Simulation summary

Within r2SCAN, the (110) surface of Ni3Ga (space group Pm-3m) is found to have a surface energy γ of 2.16 J m-2.

CuMg2InS4 (space group Pmn21) was studied in r2SCAN+rVV10, where its calculated density equals 3.39 g/cm³ and its E_coh equals 3.96 eV atom⁻¹.

Within the RPA on a second structure type (on r2SCAN's orbitals), RhPdAs (rhodium palladium arsenide) (space group P4/nmm) is found to have a RPA energy difference (half-Heusler minus reference structure) of 115 meV/atom.

K₂NaAs (potassium sodium arsenide) (space group P6₃/mmc) was studied in HSE06, where its calculated smallest valence-to-conduction band separation at the same k-point equals 0.80 eV.

Pr2SnSi2S8 (space group Cc) was studied in HSE06 (remark: 4f levels left out), where its calculated smallest valence-to-conduction band separation at the same k-point equals 2.88 eV and its calculated band gap with SOC equals 2.85 eV.

Within r2SCAN+U, La₃Mo₁₄O₃₀ (lanthanum molybdenum oxide) (space group P1) is found to have a formation energy per atom of -2.25 eV atom⁻¹.

Sr4Bi2O (space group I4mm) was studied in r2SCAN+rVV10, where its mean atomic volume equals 31.2 Å3/atom.

As measured, YN (Fm-3m) has a cohesive energy of 6.203 eV per atom (heats of formation) and a formation enthalpy of -71.5 kcal/mol (fcc, 298 K). rock-salt yttrium mononitride was studied in the RPA on formation and cohesion (on r2SCAN's orbitals), where its RPA cohesive energy equals 6.44 eV atom⁻¹ and its formation energy in the random phase approximation equals -1.92 eV atom⁻¹.